{"compound": "Hf3VTe8", "space_group": "R-3m", "system": "2D sheet, 2 layers", "method": "r2SCAN+D3(BJ)", "remark": "doubtful", "maximum spin magnetic moment on a single atom [μB]": 1.922}
{"compound": "stannite Cu2HgSiTe4", "space_group": "I-42m", "system": "Sn dopant on a Hg site (Sn_{Hg}), 1 in 4", "method": "PBEsol+D3(BJ)", "maximum spin magnetic moment on a single atom [μB]": 0.000}
{"compound": "orthorhombic copper germanate", "space_group": "Pmma", "system": "2D sheet, 1 layer", "method": "DFT-LDA", "remark": "not the ground state", "maximum spin magnetic moment on a single atom [μB]": 0.000}
{"compound": "NdBi2O4I", "space_group": "P4/mmm", "method": "SOGGA11", "maximum spin magnetic moment on a single atom [μB]": 2.856}